Computed values

We ran AFQMC on cohesion (with the RPA's size correction) on CuFSeSr (P4/nmm) and found that its E_coh (AFQMC) is 4.422 eV per atom and its relative correlation contribution to the cohesive energy is 33 %.
We ran AFQMC on cohesion (with the RPA's size correction) on double perovskite Ba2MgO6Te and found that its E_coh (AFQMC) is 5.01 eV per atom and its relative correlation contribution to the cohesive energy is 44 %.
When MgSO4 (Cmcm) is calculated with AFQMC on cohesion (with the RPA's size correction), the E_coh (AFQMC) is 4.74 eV per atom and the relative correlation contribution to the cohesive energy is 41.4 %. Experimentally, MgSO4 (phase not stated) has a cohesive energy of 2708.1 kJ/mol (298 K).
We ran AFQMC on cohesion (with the RPA's size correction) on Cu2CdBr4 (I-42m) and found that its E_coh (AFQMC) is 2.71 eV per atom and its relative correlation contribution to the cohesive energy is 40.2 %.
We ran AFQMC on cohesion (with the RPA's size correction) on AgAlSSe (Pmm2) and found that its E_coh (AFQMC) is 3.82 eV per atom and its relative correlation contribution to the cohesive energy is 39 %.
We ran AFQMC on cohesion (with the RPA's size correction) on low-cristobalite gallium orthophosphate and found that its E_coh (AFQMC) is 5.22 eV per atom and its relative correlation contribution to the cohesive energy is 36 %.
When rock salt strontia is calculated with AFQMC on cohesion (with the RPA's size correction), the E_coh (AFQMC) is 5.22 eV per atom and the relative correlation contribution to the cohesive energy is 36 %. Experimentally, it has a cohesive energy of 5.19 eV per atom.
We ran AFQMC on cohesion (with the RPA's size correction) on the lead magnesium oxide PbMgO3 (R-3) and found that its E_coh (AFQMC) is 4.49 eV per atom and its relative correlation contribution to the cohesive energy is 48.3 %.